According to BEEF-vdW, iron nickel sulfide (FeNi3S4) (space group P-43m) has a magnetic moment of 0.08 μ_B/atom.